First-principles data

We ran an optimally tuned hybrid (PBE-based, with a spin-orbit correction) on monoclinic Zn2HfO4 (zinc hafnium oxide) (C2/m) and found that its computed excess of the least direct gap over the band gap, by the optimally tuned hybrid is 0.00 eV.
When tetragonal Ag2ZnSiTe4 (I-4) is calculated with an optimally tuned hybrid (PBE-based, with a spin-orbit correction), the computed excess of the least direct gap over the band gap, by the optimally tuned hybrid is 0.00 eV.
When pyroxene-type BiGaO3 is calculated with an optimally tuned hybrid (PBE-based, with a spin-orbit correction), the computed excess of the least direct gap over the band gap, by the optimally tuned hybrid is 0.07 eV.
When chalcopyrite magnesium silicon phosphide is calculated with an optimally tuned hybrid (PBE-based), the computed excess of the least direct gap over the band gap, by the optimally tuned hybrid is 0.00 eV, the tuned share of exact exchange at short range is 25.4 % and the spread of the Wannier function that it's tuned on is 2.95 Å².
We ran an optimally tuned hybrid (PBE-based, with a spin-orbit correction) on Zr3GeO8 (I-42m) and found that its computed excess of the least direct gap over the band gap, by the optimally tuned hybrid is 0.17 eV.
We ran an optimally tuned hybrid (PBE-based) on magnesium scandium sulfide thiospinel and found that its computed excess of the least direct gap over the band gap, by the optimally tuned hybrid is 0.00 eV, its tuned share of exact exchange at short range is 33.0 % and its spread of the Wannier function that it's tuned on is 2.14 Å².
When cubic zinc selenide is calculated with an optimally tuned hybrid (PBE-based, with a spin-orbit correction), the computed excess of the least direct gap over the band gap, by the optimally tuned hybrid is 0.00 eV.
We ran an optimally tuned hybrid (PBE-based, with a spin-orbit correction) on triclinic BiSc3Nb4(PO4)8(SO4)4 (P1) and found that its computed excess of the least direct gap over the band gap, by the optimally tuned hybrid is 0.00 eV.